| crystal | symmetry | system | method | remark | work function Φ [eV] |
|---|---|---|---|---|---|
| TiPt2Ga | P63/mmc | (10-10) surface, 3.6 Å film | r²SCAN | - | 4.40 |
| tetragonal intermetallic Mo2CoNi(100) surface | I4/mmm, No. 139 | 5.5 Å slab | r²SCAN | - | 4.30 |
| tetragonal calcium rhodium antimonide (CaRhSb2) | P4/nmm, No. 129 | (100)-oriented surface, 6.5 Å slab | vdW-DF3-opt1 | - | 4.29 |
| tetragonal intermetallic WFePt2(100) surface | I4/mmm, No. 139 | 5.7 Å slab | vdW-DF-C09 | - | 4.87 |
| hexagonal intermetallic GdNiAl(10-10) surface | P-62m, No. 189 | 11.8 Å slab | r²SCAN | - | 2.98 |
| lanthanum gold germanide (La2AuGe) | - | (110)-oriented film, thickness t ≈ 10 Å (ordered-cell indices), Lu substitution at the outermost La sites | GGA-PBEsol | - | 3.70 |
| tetragonal intermetallic YRuSn3(100) surface | I4mm, No. 107 | 9.3 Å slab | r²SCAN | doubtful: the cells may differ in a second way, such as a distortion that only some of them made, so their differences needn't come from the stated change | 4.28 |
| Sc3IrGa2Al3 | P-62m | (10-10) surface, 23.0 Å film | GGA-PBEsol | - | 3.68 |
| orthorhombic molybdenum cobalt silicide (Mo2Co3Si4) | Imm2, No. 44 | (010)-oriented surface, 17.3 Å slab | SOGGA | - | 4.57 |
| monoclinic intermetallic Ba2Cu4Zn5(001) surface | C2/m, No. 12 | 18.7 Å slab | HSE | - | 2.98 |
| monoclinic intermetallic Pd2Au8Ag(110) surface | C2/m, No. 12 | 7.8 Å slab | r²SCAN+SOC | - | 5.04 |
| GaGe2Bi | - | (110)-oriented film, ca. 8 Å thick | HSEsol+SOC | doubtful: this k-mesh is coarse for a metal | 4.34 |
| tetragonal cobalt aluminum silicide (Co2AlSi) | P4/mmm, No. 123 | (110)-oriented surface, 3.8 Å slab | HSE | doubtful | 4.31 |
| tetragonal barium copper arsenide (BaCuAs) | I41md, No. 109 | (100)-oriented surface, 11.0 Å slab | optB88-vdW | - | 3.29 |
| tetragonal barium iridium nickel arsenide (BaIrNiAs2) | I-4m2, No. 119 | (100)-oriented surface, 4.0 Å slab | GGA-PBEsol | - | 4.34 |
| hexagonal intermetallic CrNi5(10-10) surface | P-62m, No. 189 | 3.7 Å slab | HISS | doubtful | 4.25 |